Calculated properties

1. V3Zn2N (P4132, #213): r2SCAN length of lattice vector a 6.520 Å
2. TaRuP (Pnma, #62), axes b < a < c: r2SCAN length of lattice vector a 6.300 Å, unit-cell parameter b 3.712 Å, length of lattice vector c 7.163 Å
3. indium-doped wurtzite AlN (50% of cation sites), stress-free, one quasi-random Al24In24N48 cell: LDA (remark: not checked against measurements) unit-cell dimension a 3.290 Å, unit-cell dimension along the c axis 5.308 Å
4. B2 MgTl (Pm-3m, #221): RPBE length of lattice vector a 3.747 Å; vs lab value: a = 3.64 Å (CsCl type, 298 K)